PBEsol on HSE06 geometries predicts that Te on P's site next to a vacancy of Ga in zinc-blende GaP in F-43m (charge -1, spin 1/2, about Cs symmetry) has a total gallium spin population of 0.11 electrons, a total phosphorus spin population of 0.87 electrons and a total tellurium spin population of 0.01 electrons.
PBEsol on HSE06 geometries gives a nearest-neighbor Mn_Ga–Sc_Ga pair in wurtzite GaN in P63mc, No. 186 (q = -1, S = 5/2, approximate Cs symmetry) a total gallium spin population of 0.17 electrons, a total manganese spin population of 4.31 electrons, a total nitrogen spin population of 0.48 electrons and a total scandium spin population of 0.04 electrons.
DD-PBE0 on HSE06 geometries gives a nearest-neighbor N_O–V_In pair in ZnGaInO4 in P2/m, No. 10 (Ga and Zn ordered in rows, charge -1, spin 1/2, on the In site with 6 O at a mean 2.19 Å and the O site with 1 Ga and 3 In at a mean 2.15 Å, about C1 symmetry) (remark: this charge is never the stable one) a total gallium spin population of 0.00 electrons, a total indium spin population of 0.01 electrons, a total nitrogen spin population of 0.70 electrons, a total oxygen spin population of 0.30 electrons and a total zinc spin population of 0.00 electrons.
HSE predicts that Ga on Ge's site next to a vacancy of O in rutile GeO2 in P42/mnm (charge 0, spin 1/2, about Cs symmetry) (remark: this charge is never the stable one) has a total gallium spin population of 0.08 electrons, a total germanium spin population of 0.49 electrons and a total oxygen spin population of 0.43 electrons.
HSE predicts that a Sr_Ga center in beta-Ga2O3 (S = 1/2 center of charge 0 and roughly C1 symmetry, on the Ga site coordinated by 6 O at 2.00 Å on average) (remark: a lower, rearranged state exists) has a total gallium spin population of -0.02 electrons, a total oxygen spin population of 1.01 electrons and a total strontium spin population of 0.01 electrons.
PBEsol on HSE06 geometries gives a nearest-neighbor Ga_Ti–Ga_Ti pair in rutile (TiO2) (q = -1, S = 1/2, approximately C2 symmetry) (remark: this charge is never the stable one) a total gallium spin population of -0.01 electrons, a total oxygen spin population of 1.09 electrons and a total titanium spin population of -0.09 electrons.
r2SCAN on HSE06 geometries predicts that a Ga_Zr center in m-ZrO2 (q = 0, S = 1/2, approximately C1 symmetry) (remark: a lower, rearranged state exists) has a total gallium spin population of -0.01 electrons, a total oxygen spin population of 1.04 electrons and a total zirconium spin population of -0.03 electrons.